Relaxed structures from a DFT study of the gas-phase ligand exchange Ir(CH3)3F3 + Al(CH3)3 → Ir(CH3)4F2 + Al(CH3)2F

They can include metastable forms and fragments. Learned potentials proposed many of the starting structures.

A free molecule (3 C, 3 F, 9 H and 1 Ir atoms, doublet), relaxed in ωB97X-D3(BJ):
16
pbc="F F F"
Ir -0.781 0.101 0.167
C -0.328 -1.903 0.181
H 0.144 -2.209 -0.757
H 0.274 -2.129 1.068
H -1.345 -2.308 0.27
C 1.322 0.003 -0.27
H 1.368 -0.434 -1.275
H 1.734 -0.68 0.48
H 1.92 0.92 -0.254
C -0.03 1.951 -0.116
H 0.62 2.335 0.676
H 0.293 2.201 -1.132
H -1.089 2.285 0.049
F -1.168 0.011 -1.697
F -0.363 0.245 2.02
F -2.573 -0.389 0.59

A free molecule (4 C, 2 F, 12 H and 1 Ir atoms, doublet), relaxed in ωB97X-D3(BJ):
19
pbc="F F F"
Ir 0.214 0.755 0.025
C 1.656 -0.086 -1.102
H 1.769 0.936 -1.55
H 2.56 -0.35 -0.543
H 1.38 -0.814 -1.87
C -1.261 0.147 -1.279
H -2.141 -0.266 -0.762
H -0.912 -0.598 -2.011
H -1.576 1.052 -1.825
C -0.942 0.49 1.696
H -0.317 0.105 2.508
H -1.83 -0.124 1.514
H -1.212 1.541 1.873
C 0.324 -1.342 0.451
H 0.644 -2.002 -0.363
H -0.669 -1.671 0.772
H 1.036 -1.422 1.284
F -0.425 2.55 -0.116
F 1.702 1.1 1.298

The products' complex (1 Al, 6 C, 3 F, 18 H and 1 Ir atoms, doublet), relaxed in ωB97X-D3(BJ):
29
pbc="F F F"
Ir -0.57 0.319 -0.592
C -2.372 -0.054 0.389
H -2.132 -0.713 1.23
H -2.652 0.928 0.795
H -3.174 -0.471 -0.226
C -0.231 -0.233 -2.564
H -0.034 0.685 -3.127
H 0.697 -0.815 -2.498
H -1.035 -0.821 -3.017
C -2.066 1.263 -1.71
H -2.554 1.965 -1.023
H -2.797 0.569 -2.14
H -1.563 1.845 -2.487
F 0.293 2.019 -1.011
F 1.521 -0.251 -0.275
F -0.05 0.508 1.507
Al 1.728 0.161 1.46
C -0.755 -1.766 -0.538
H 0.124 -2.183 -1.041
H -1.672 -2.156 -0.996
H -0.702 -2.061 0.52
C 2.74 1.805 1.685
H 2.368 2.588 1.003
H 3.813 1.66 1.469
H 2.672 2.196 2.715
C 2.046 -1.487 2.457
H 1.354 -2.298 2.171
H 1.933 -1.332 3.545
H 3.071 -1.866 2.297

An intermediate (1 Al, 6 C, 3 F, 18 H and 1 Ir atoms, doublet), relaxed in ωB97X-D3(BJ):
29
pbc="F F F"
Ir 1.423 -0.88 -1.405
C 0.089 -2.331 -1.587
H 0.044 -2.711 -2.614
H 0.406 -3.095 -0.856
H -0.85 -1.858 -1.253
C 3.334 -1.388 -1.468
H 3.654 -1.62 -2.491
H 3.433 -2.248 -0.782
H 3.875 -0.527 -1.037
C 0.949 0.931 -2.052
H 1.598 1.619 -1.481
H 1.073 1.014 -3.137
H -0.098 1.051 -1.726
F 1.561 -1.19 -3.368
F 1.362 -0.607 0.534
F -1.658 0.067 -0.293
Al -1.68 1.027 1.1
C -0.283 2.383 1.188
H 0.712 1.924 1.077
H -0.399 3.129 0.381
H -0.3 2.935 2.143
C -0.888 -0.554 2.666
H -0.769 0.085 3.546
H -0.036 -0.691 1.983
H -1.691 -1.296 2.683
C -3.441 1.172 1.944
H -3.381 1.521 2.988
H -4.042 1.913 1.386
H -3.999 0.222 1.929
